clean Pt(111) surface, reaction [C2H4O]H* + MoO2Cl2 → [C2H4O]MoO2Cl* + HCl at a full inhibitor layer of ethanol (bound by EtOH → C2H5O* + ½ H2; 4.2 per nm²), at a gas pressure of 10 Pa, in a 1.67 nm² simulation cell | transition-state theory on r²SCAN+rVV10 (remark: not checked against measurements; an unconfirmed saddle; the reference layer relaxed to a lower form; the separated products may be too high; with estimated vibrations) | log10 of the net rate per site in s⁻¹ at 550 °C, ignoring competing reactions: 0.9
clean W(110) surface, reaction [C4H9S]* + Ta(NMe2)5 → NMe2* + [C4H9S]Ta(NMe2)4 (Ta(NMe2)5 = pentakis(dimethylamido)tantalum) at a full inhibitor layer of butanethiol (bound by BuSH → C4H9S* + ½ H2; 6.1 per nm²), less one molecule per cell,, at a gas pressure of 10 Pa, in a 1.48 nm² simulation cell | transition-state theory on optB88-vdW//r²SCAN+rVV10 (remark: not checked against measurements; an inhibitor lifts off the surface, over an unknown barrier; from a constrained structure, not a true saddle; the final products' energy is unknown; the reference layer relaxed to a lower form; with estimated vibrations) | log10 of the net rate per site in s⁻¹ at 150 °C, ignoring competing reactions: -94.0 | log10 of the net rate per site in s⁻¹ at 250 °C, ignoring competing reactions: -77.2 | log10 of the net rate per site in s⁻¹ at 350 °C, ignoring competing reactions: -65.8